r²SCAN+rVV10 gives a slab model of the orthorhombic Pca21 ZrO₂ (001) surface (free-standing, 3 cation layers) (P ∥ c, OH⁻(ads) on the P+ face and H⁺(ads) on the P− face, 1 of each per 27 Å² cell) (remark: not checked against measurements) a surface stress σs parallel to the 5.06 Å side of the cell (+ tensile, − compressive) of 1.68 N/m, a surface stress perpendicular to the 5.06 Å cell edge (tensile positive) of -0.56 N/m and a magnitude of the surface shear stress along the 5.06 Å cell edge of 1.51 N/m.